1. gaseous RuO2I2, name: diiododioxoruthenium: binary-encounter-Bethe (BEB) theory on G0W0 levels//ωB97X-D3(BJ) (remark: not checked against measurements) total electron-impact ionization cross section at 10 eV 0.112 Å², total electron-impact ionization cross section at 12 eV 1.36 Å², total electron-impact ionization cross section at 15 eV 4.08 Å², total electron-impact ionization cross section at 20 eV 8.26 Å², total electron-impact ionization cross section at 30 eV 13.6 Å², total electron-impact ionization cross section at 50 eV 17.4 Å²
2. gaseous PdBr2, name: palladium dibromide: binary-encounter-Bethe (BEB) theory on G0W0 levels//ωB97X-D3(BJ) (remark: not checked against measurements) total electron-impact ionization cross section at 10 eV 0.0320 Å², total electron-impact ionization cross section at 12 eV 1.10 Å², total electron-impact ionization cross section at 15 eV 3.45 Å², total electron-impact ionization cross section at 20 eV 6.85 Å², total electron-impact ionization cross section at 30 eV 11.0 Å², total electron-impact ionization cross section at 50 eV 14.1 Å²
3. gaseous Hf(OiPr)4, name: tetraisopropoxohafnium: binary-encounter-Bethe (BEB) theory on G0W0 levels//ωB97X-D3(BJ) (remark: not checked against measurements) total electron-impact ionization cross section at 10 eV 0.0954 Å², total electron-impact ionization cross section at 12 eV 1.39 Å², total electron-impact ionization cross section at 15 eV 5.66 Å², total electron-impact ionization cross section at 20 eV 16.1 Å², total electron-impact ionization cross section at 30 eV 31.2 Å², total electron-impact ionization cross section at 50 eV 44.0 Å²
4. gaseous SiH2(vinyl), name: dihydrido(vinyl)silicon: binary-encounter-Bethe (BEB) theory on G0W0 levels//ωB97X-D3(BJ) (remark: not checked against measurements) total electron-impact ionization cross section at 10 eV 0.318 Å², total electron-impact ionization cross section at 12 eV 0.769 Å², total electron-impact ionization cross section at 15 eV 2.05 Å², total electron-impact ionization cross section at 20 eV 4.33 Å², total electron-impact ionization cross section at 30 eV 7.44 Å², total electron-impact ionization cross section at 50 eV 9.52 Å²
5. gaseous GaCl(NH2), name: amidochlorogallium: binary-encounter-Bethe (BEB) theory on G0W0 levels//ωB97X-D3(BJ) (remark: not checked against measurements) total electron-impact ionization cross section at 10 eV 0.115 Å², total electron-impact ionization cross section at 12 eV 0.560 Å², total electron-impact ionization cross section at 15 eV 1.89 Å², total electron-impact ionization cross section at 20 eV 4.05 Å², total electron-impact ionization cross section at 30 eV 6.79 Å², total electron-impact ionization cross section at 50 eV 8.94 Å²
6. gaseous NbPhCl4, name: tetrachloro(phenyl)niobium: binary-encounter-Bethe (BEB) theory on G0W0 levels//ωB97X-D3(BJ) (remark: not checked against measurements) total electron-impact ionization cross section at 10 eV 0.153 Å², total electron-impact ionization cross section at 12 eV 1.20 Å², total electron-impact ionization cross section at 15 eV 5.21 Å², total electron-impact ionization cross section at 20 eV 12.8 Å², total electron-impact ionization cross section at 30 eV 23.1 Å², total electron-impact ionization cross section at 50 eV 30.9 Å²
7. gaseous Ga(hfac), name: (hexafluoroacetylacetonato)gallium: binary-encounter-Bethe (BEB) theory on G0W0 levels//ωB97X-D3(BJ) (remark: not checked against measurements) total electron-impact ionization cross section at 10 eV 0.0265 Å², total electron-impact ionization cross section at 12 eV 0.538 Å², total electron-impact ionization cross section at 15 eV 1.53 Å², total electron-impact ionization cross section at 20 eV 4.47 Å², total electron-impact ionization cross section at 30 eV 10.6 Å², total electron-impact ionization cross section at 50 eV 17.3 Å²
8. gaseous AlCl2(OH2), name: aquadichloroaluminium: binary-encounter-Bethe (BEB) theory on G0W0 levels//ωB97X-D3(BJ) (remark: not checked against measurements) total electron-impact ionization cross section at 10 eV 0.342 Å², total electron-impact ionization cross section at 12 eV 0.756 Å², total electron-impact ionization cross section at 15 eV 2.62 Å², total electron-impact ionization cross section at 20 eV 5.58 Å², total electron-impact ionization cross section at 30 eV 9.41 Å², total electron-impact ionization cross section at 50 eV 12.2 Å²
9. gaseous VCl3(NHtBu), name: (tert-butylamido)trichlorovanadium: binary-encounter-Bethe (BEB) theory on Hartree-Fock orbitals with an ωB97M-V threshold (remark: not checked against measurements; its ionization threshold is unsure) total electron-impact ionization cross section at 10 eV 0.0865 Å², total electron-impact ionization cross section at 12 eV 0.350 Å², total electron-impact ionization cross section at 15 eV 2.44 Å², total electron-impact ionization cross section at 20 eV 7.54 Å², total electron-impact ionization cross section at 30 eV 15.1 Å², total electron-impact ionization cross section at 50 eV 21.8 Å²
10. gaseous LaCp2H, name: bis(cyclopentadienyl)hydridolanthanum: binary-encounter-Bethe (BEB) theory on Hartree-Fock orbitals with an ωB97M-V threshold (remark: not checked against measurements) total electron-impact ionization cross section at 10 eV 1.50 Å², total electron-impact ionization cross section at 12 eV 3.64 Å², total electron-impact ionization cross section at 15 eV 6.59 Å², total electron-impact ionization cross section at 20 eV 12.2 Å², total electron-impact ionization cross section at 30 eV 20.1 Å², total electron-impact ionization cross section at 50 eV 26.6 Å²
11. gaseous SbCl2(NEt2), name: dichloro(diethylamido)antimony: binary-encounter-Bethe (BEB) theory on G0W0 levels//ωB97X-D3(BJ) (remark: not checked against measurements) total electron-impact ionization cross section at 10 eV 0.166 Å², total electron-impact ionization cross section at 12 eV 0.969 Å², total electron-impact ionization cross section at 15 eV 3.97 Å², total electron-impact ionization cross section at 20 eV 9.95 Å², total electron-impact ionization cross section at 30 eV 18.2 Å², total electron-impact ionization cross section at 50 eV 24.5 Å²
12. gaseous RuBr2, name: ruthenium dibromide: binary-encounter-Bethe (BEB) theory on G0W0 levels//ωB97X-D3(BJ) (remark: not checked against measurements) total electron-impact ionization cross section at 10 eV 0.00282 Å², total electron-impact ionization cross section at 12 eV 0.937 Å², total electron-impact ionization cross section at 15 eV 3.47 Å², total electron-impact ionization cross section at 20 eV 7.05 Å², total electron-impact ionization cross section at 30 eV 11.2 Å², total electron-impact ionization cross section at 50 eV 13.9 Å²
13. gaseous Ag(O2CH), name: (formato)silver: binary-encounter-Bethe (BEB) theory on G0W0 levels//ωB97X-D3(BJ) (remark: not checked against measurements) total electron-impact ionization cross section at 10 eV 0.0186 Å², total electron-impact ionization cross section at 12 eV 0.420 Å², total electron-impact ionization cross section at 15 eV 1.51 Å², total electron-impact ionization cross section at 20 eV 3.83 Å², total electron-impact ionization cross section at 30 eV 7.15 Å², total electron-impact ionization cross section at 50 eV 10.2 Å²
14. gaseous SbH2(NH2), name: amidodihydridoantimony: binary-encounter-Bethe (BEB) theory on G0W0 levels//ωB97X-D3(BJ) (remark: not checked against measurements) total electron-impact ionization cross section at 10 eV 0.0766 Å², total electron-impact ionization cross section at 12 eV 0.762 Å², total electron-impact ionization cross section at 15 eV 2.09 Å², total electron-impact ionization cross section at 20 eV 4.14 Å², total electron-impact ionization cross section at 30 eV 6.75 Å², total electron-impact ionization cross section at 50 eV 8.41 Å²
15. gaseous MnCpF, name: (cyclopentadienyl)fluoromanganese: binary-encounter-Bethe (BEB) theory on G0W0 levels//ωB97X-D3(BJ) (remark: not checked against measurements) total electron-impact ionization cross section at 10 eV 0.259 Å², total electron-impact ionization cross section at 12 eV 0.827 Å², total electron-impact ionization cross section at 15 eV 2.22 Å², total electron-impact ionization cross section at 20 eV 5.37 Å², total electron-impact ionization cross section at 30 eV 10.2 Å², total electron-impact ionization cross section at 50 eV 14.6 Å²
16. gaseous IrH, name: iridium monohydride: binary-encounter-Bethe (BEB) theory on Hartree-Fock orbitals with an ωB97M-V threshold (remark: not checked against measurements) total electron-impact ionization cross section at 10 eV 0.218 Å²